First-principles data

[optB86b-vdW on r²SCAN geometries] CuAl2 (I4/mcm), Ag migration by the vacancy mechanism, on Al's site, paired with a vacancy of Al (remark: not checked against measurements; activation energies built on it missed their lab check): migration energy in the (110) plane = 0.77 eV, Em (3D), upper bound = 1.12 eV, peak energy of the highest impurity–vacancy exchange step, measured from the most strongly bound impurity–vacancy pair = 0.77 eV